Simulation summary

| Crystal | Symmetry | Theory | Bulk modulus [GPa] |
|---|---|---|---|
| NbTa$_2$VC$_3$ | #160 | PET-OMat-S (machine-learned potential) | 248 |